Formula & Space group & Functional & Atomic volume [Å3/atom] \\
\hline
Mg$_3$O$_2$ & P$\bar{3}$m1 & r2SCAN & 11.7 \\
KTl2Fe3O6 & P21 & r²SCAN+rVV10 & 17.1 \\
ZrYO$_2$N & Pna2$_1$ & r2SCAN & 13.1 \\
MoTa$_2$C$_2$ & P4/nmm & r2SCAN & 12.1 \\
SnMn$_8$Ti$_{11}$H$_8$ & C2/m & r2SCAN & 11.8 \\
SnHgSe & Cmme & r²SCAN+rVV10 & 26.6 \\
KCuFe2S4 & Cc & r2SCAN & 23.7 \\
Ta$_3$Sc & Fm$\bar{3}$m & r2SCAN & 18.9 \\